Calculated properties

| Compound | Case | Method | Remark | Result |
|---|---|---|---|---|
| otherwise clean InP(111)A-2×2 | reaction Cl* + H* → HCl(g) (recombinative desorption) at two bonded surface atoms (In-Cl and P-H), periodic surface cell, 1.80 nm² | r2SCAN+rVV10 | - | Bader charge on the reacting In atom in the transition state 0.96 e; Bader charge on the reacting P atom in the transition state -0.79 e; Bader charge on the reacting H atom in the transition state 0.26 e; Bader charge on the reacting Cl atom in the transition state -0.53 e |
| bare InAs(110) | etch step *InCl2 + Cl2(g) → *InCl2-Cl + Cl (on 1 As) (Cl2 splitting its Cl-Cl bond; once the site has reacted with 2 Cl2), 1.57 nm² cell | r2SCAN+rVV10 | the saddle covers only a later part of the step; the saddle may be that of another motion | Bader charge on the reacting In atom in the transition state 0.92 e; Bader charge on the reacting As atom in the transition state -0.49 e |